RPBE on rescaled rev-vdW-DF2 geometries gives Si-terminated C49-TiSi2(021) with subsurface interstitial F (axes a < c < b, the most weakly bound atom of an adsorbed layer of 4.9 F atoms/nm² (4 per cell), with the others left on the surface, most stable site up to 2.37 Å deep) (remark: the same calculation in rev-vdW-DF2 missed its lab check on pure metals; the real surface would probably be partly covered by its own adatoms; metastable, as a structure with a displaced host atom lies over 1 eV lower) a relative energy (on-surface fluorine taken as zero) of 4.07 eV.